Calculated properties

| Compound | Space group | Case | Functional | Remark | Result | lab value |
|---|---|---|---|---|---|---|
| Nb₅N₆ | P6₃/mcm | B interstitial defect | r2SCAN | - | binding energy of one added B atom -1.72 eV; volume that one added B atom takes up 3.5 Å³; change of the cell's net moment with one B atom added 0.00 μB | - |
| lizardite (Mg₃Si₂O₉H₄) | P31m | - | DD-r²SCANH | - | excess of the least direct gap over the band gap by DD-r2SCANH 0.00 eV | - |
| Ta₃YN₆ | P2₁/m | B interstitial defect | r2SCAN | - | volume that one added B atom takes up 11.3 Å³; change of the cell's net moment with one B atom added 0.00 μB | - |
| Zr₃CTe | Cmcm | - | r²SCAN+rVV10 | - | density 7.35 g/cm³; energy above competing phases -30 meV/atom; cohesive energy 6.56 eV/atom; states at Fermi level 0.29 per eV per atom | - |
| Cu₄Mg₉Y₁₁ | Cmmm | - | r2SCAN | the magnetic order is undecided | largest atomic moment 0.16 μB; magnetisation 0.00 T; size of the spin polarisation at Fermi level 0.00 %; lead of parallel spins over the best other order 0.0 meV per magnetic atom | - |
| ordered In₀.₂Al₀.₈Sb | Imm2 | (100) facet | r2SCAN | on (100), N next to Al, H to Sb | barrier to splitting adsorbed NH3 in r2SCAN 1.40 eV; energy of NH3's fragments side by side in r2SCAN -0.53 eV; transition-state energy for splitting NH3 in r2SCAN -0.095 eV | - |
| Al₈Pd₄Y | I4/mmm | - | r²SCAN+rVV10 | - | calculated band gap 0.0 eV | - |
| cuprite cuprous oxide | - | - | HSEsol | - | calculated band gap 2.0 eV | band gap 2.06 eV (cuprite) |